DFT results

Na2Al2OSe3 (C2, no. 5) was studied in HISS, where its electron effective mass equals 0.28 m0.